{"compound": "KTaO3 with the perovskite structure", "system": "stress-free, space group Pm-3m, pseudocubic axes a ≤ b ≤ c, single domain at 0 K and fixed strain", "method": "r2SCAN+rVV10 with PBEsol's Born charges and ε∞", "remark": "this method missed its lab check; the soft mode is very sensitive to the pseudopotentials", "dielectric constant along c between fields of ±1 MV/cm": 136, "polarization change ΔP along c under an applied field of 1 MV/cm [μC cm⁻²]": 11.92, "Wst (1 MV/cm, E ∥ c) [J/cm³]": 4.73}
{"compound": "rutile-type SnO2", "system": "stress-free, space group P42/mnm, the ideal rutile cell's axes a ≤ b, single domain at 0 K and fixed strain", "method": "DFT (LDA)", "remark": "the same calculation in r2SCAN+rVV10 missed its lab check", "εr along b between E = −1 and +1 MV/cm": 12.9, "field-induced polarization along b at 1 MV/cm [μC cm⁻²]": 1.06, "stored energy density at 1 MV/cm along the b axis [J/cm³]": 0.53}
{"compound": "rutile-type TiO2", "system": "(100) film at -3% biaxial strain, space group Pnnm, the ideal rutile cell's axes, single domain at 0 K and fixed strain", "method": "DFT-PBEsol", "remark": "the same calculation in r2SCAN+rVV10 missed its lab check; undoped rutile TiO2 comes out much too soft", "out-of-plane dielectric constant between fields of ±1 MV/cm": 217, "out-of-plane induced polarization at 1 MV/cm [μC cm⁻²]": 19.09, "stored energy density at an out-of-plane field of 1 MV/cm [J/cm³]": 8.39}
{"compound": "Ruddlesden-Popper form of Sr2TiO4", "system": "(001)-oriented film under +1% biaxial strain, space group I4/mmm, axes of the ideal Ruddlesden-Popper cell with a ≤ b, single domain, 0 K, constant strain", "method": "DFT (LDA)", "remark": "the same calculation in r2SCAN+rVV10 missed its lab check", "out-of-plane dielectric constant between fields of ±1 MV/cm": 17.6, "out-of-plane induced polarization at 1 MV/cm [μC cm⁻²]": 1.47, "stored energy density at an out-of-plane field of 1 MV/cm [J/cm³]": 0.72}
{"compound": "Zr-substituted perovskite SrTiO3 (1 Zr on Ti sites per 4 formula units)", "system": "+2% biaxially strained (110) layer, P1 symmetry, pseudocubic setting with a ≤ b, single domain, fixed cell at 0 K", "method": "r2SCAN+rVV10 with PBEsol's Born charges and ε∞", "remark": "this method missed its lab check; for one orientation of the dopants; the field probably drives it into or near another form; the cell is polar, so this may be a frozen ferroelectric's response; omits the quantum motion that keeps real SrTiO3 non-polar", "out-of-plane dielectric constant between fields of ±1 MV/cm": 143, "induced polarization along the film normal at E = 1 MV/cm (stiffer bias polarity) [μC cm⁻²]": 6.72, "electrostatic energy density stored at 1 MV/cm in the dielectrically stiffer direction along the film normal [J/cm³]": 3.44}
{"compound": "perovskite SrTiO3 with 4 Ba for Sr in 8 formula units", "system": "one quasi-random cell, (001) film at -1% biaxial strain, space group P42mc, pseudocubic axes a ≤ b, single domain at 0 K and fixed strain", "method": "DFT (LDA)", "remark": "the same calculation in r2SCAN+rVV10 missed its lab check; for one orientation of the dopants; the cell is polar, so this may be a frozen ferroelectric's response; omits the quantum motion that keeps real SrTiO3 non-polar", "out-of-plane dielectric constant between fields of ±1 MV/cm": 59.7, "induced polarization along the film normal at E = 1 MV/cm (stiffer bias polarity) [μC cm⁻²]": 4.15, "electrostatic energy density stored at 1 MV/cm in the dielectrically stiffer direction along the film normal [J/cm³]": 1.96}
{"compound": "SrHfO3 with the perovskite structure", "system": "monodomain Pnma phase, (001) film biaxially strained by +1%, pseudocubic setting with a ≤ b, fixed-strain response at 0 K", "method": "DFT-PBEsol", "remark": "not checked against measurements", "out-of-plane dielectric constant between fields of ±1 MV/cm": 29.6, "out-of-plane induced polarization at 1 MV/cm [μC cm⁻²]": 2.53, "stored energy density at an out-of-plane field of 1 MV/cm [J/cm³]": 1.27}
{"compound": "perovskite SrTiO3 with 1 Ba for Sr in 4 formula units", "system": "(001) film at 0% biaxial strain, space group Pm, pseudocubic axes a ≤ b, single domain at 0 K and fixed strain", "method": "DFT (LDA)", "remark": "the same calculation in r2SCAN+rVV10 missed its lab check; for one orientation of the dopants; seems to include a switch that may be irreversible; the cell is polar, so this may be a frozen ferroelectric's response; its symmetry isn't settled; omits the quantum motion that keeps real SrTiO3 non-polar", "out-of-plane dielectric constant between fields of ±1 MV/cm": 236, "induced polarization along the film normal at E = 1 MV/cm (stiffer bias polarity) [μC cm⁻²]": 13.74, "electrostatic energy density stored at 1 MV/cm in the dielectrically stiffer direction along the film normal [J/cm³]": 5.06}
{"compound": "anatase TiO2 co-doped with 1 Sb on Ti and 1 N on O sites per 8 formula units", "system": "T = 0 K, single domain, strain fixed at the zero-stress geometry, most favorable configuration found, SG Cm, ideal anatase cell axes, a ≤ b", "method": "r2SCAN+rVV10 with PBEsol's Born charges and ε∞", "remark": "this method missed its lab check", "differential permittivity along a averaged over fields from −1 to +1 MV/cm": 48.0, "field-induced polarization along a at 1 MV/cm [μC cm⁻²]": 4.16, "energy-storage density W at E = 1 MV/cm (E ∥ a) [J/cm³]": 2.07}
{"compound": "perovskite PbTiO3", "system": "(001) film at +3% biaxial strain, space group Pmc21, pseudocubic axes a ≤ b, single domain at 0 K and fixed strain", "method": "DFT-PBEsol", "remark": "the same calculation in r2SCAN+rVV10 missed its lab check; functionals give different space groups; the cell is polar, so this may be a frozen ferroelectric's response", "out-of-plane dielectric constant between fields of ±1 MV/cm": 82.9, "out-of-plane induced polarization at 1 MV/cm [μC cm⁻²]": 7.25, "stored energy density at an out-of-plane field of 1 MV/cm [J/cm³]": 3.57}
{"compound": "TiO2 anatase", "system": "(001) film strained 50% of the way to the lattice of SrRuO3, space group I41/amd, the ideal anatase cell's axes a ≤ b, single domain at 0 K and fixed strain", "method": "DFT-PBEsol", "remark": "the same calculation in r2SCAN+rVV10 missed its lab check", "out-of-plane dielectric constant between fields of ±1 MV/cm": 28.5, "out-of-plane induced polarization at 1 MV/cm [μC cm⁻²]": 2.43, "stored energy density at an out-of-plane field of 1 MV/cm [J/cm³]": 1.21}
{"compound": "perovskite-type SrTiO3/SrHfO3 superlattice with (111) interfaces", "system": "single P21/c domain at 0 K, 1 then 1 cation planes repeated, cell clamped at its stress-free dimensions, pseudocubic axes c ≥ b ≥ a", "method": "DFT-PBEsol", "remark": "the same calculation in r2SCAN+rVV10 missed its lab check; omits the quantum motion that keeps real SrTiO3 non-polar", "finite-field dielectric constant along the stacking direction between ±1 MV/cm": 54.8, "out-of-plane polarisation induced by a field of 1 MV/cm [μC cm⁻²]": 4.76, "energy storage density at 1 MV/cm perpendicular to the layers [J/cm³]": 2.37}